Within DFT-r2SCAN, a neutral F vacancy (site 1 of 2) in Nb2F5 (Im-3m) (42-atom cell) (remark: doubtful: the average over energy may be far from the value at the Fermi level itself, and can even change the other way) is found to have a density of states within about 0.4 eV of the Fermi level of 0.132 states/eV per atom.